Simulation summary

With r²SCAN with a full core hole, we obtain for an O atom (neighbours Ga at 1.82 Å (which has 3 O), Ga at 1.89 Å (4 O), In at 2.22 Å (5 O); 2.98 Å from the defect) at an O vacancy (charge +2; the missing O was bonded to 1 Ga and 2 Zn; nearest metals Ga at 2.5 Å, Zn at 2.8 Å, Zn at 2.9 Å, In at 3.0 Å and Ga at 3.7 Å) in low-density amorphous InGaZnO4 (4.75 g/cm³) (spectrum broadened by 1 eV, photon energies calibrated using the experimental ZnO peak) (remark: not checked against measurements; a learned potential made the glass) a peak cross-section of the O K-edge absorption (1st of 4 peaks) of 1.22 Mb, a peak cross-section of the O K-edge absorption (2nd of 4 peaks) of 0.80 Mb, a peak cross-section of the O K-edge absorption (3rd of 4 peaks) of 0.74 Mb and a peak cross-section of the O K-edge absorption (4th of 4 peaks) of 0.45 Mb.
With LAK with a full core hole on r²SCAN geometries, we obtain for an O atom (neighbours In at 2.18 Å (which has 6 O), In at 2.21 Å (6 O), In at 2.28 Å (7 O), In at 2.30 Å (6 O)) in amorphous In-Ga-O with In:Ga = 1:1 (defect-free, melt-quenched sample 4, broadened by 1 eV, energy scale aligned to the experimental peak of ZnO) (remark: not checked against measurements; a learned potential made the glass) a peak cross-section of the O K-edge absorption (1st of 3 peaks) of 1.15 Mb, a peak cross-section of the O K-edge absorption (2nd of 3 peaks) of 0.91 Mb and a peak cross-section of the O K-edge absorption (3rd of 3 peaks) of 0.36 Mb.